Y2GeSiO7 (Cm); PBEsol (remark: without LO-TO splitting); highest-frequency Γ mode without LO–TO splitting 1010 cm^-1
CdMg₂ZnO₄ (Amm2, orthorhombic), under biaxial strain of +2.4% in the (001) plane, other dimensions fixed; PET-OMAD-S (machine-learned potential); strain energy 11.70 meV/atom; mean in-plane stress σ∥ (positive = tensile) 5.557 GPa
Re₃SnS₆Se₂ (Pm, monoclinic); r2SCAN+rVV10 (remark: doubtful: it includes the strain energy of another functional's geometry); formation energy -0.32 eV/atom
NbMo (Pm-3m); LDA; crystal density 9.799 g/cm³; average distance from each atom to its closest neighbor 2.750 Å